Simulation summary

Mg3La3TlGa2 [P-6] by DFT (PBEsol) (remark: doubtful: it includes the strain energy of another functional's geometry) → enthalpy of mixing ΔH_mix from the P-62m end members MgLaTl and MgLaGa 10.22 meV atom⁻¹